Al3Sc [Pm-3m], interstitial Ar, Ar takes a site of Al and pushes that atom out, under 1 bar of Ar, if no compound forms; RPBE on rescaled r²SCAN geometries (remark: not checked against measurements; the small cell strains the interstitial, raising its energy); log10 of the equilibrium concentration of dissolved Ar in atoms per host atom at 100 °C -111.1; log10 of the equilibrium concentration of dissolved Ar in atoms per host atom at 400 °C -64.2; log10 of the equilibrium concentration of dissolved Ar in atoms per host atom at 800 °C -42.4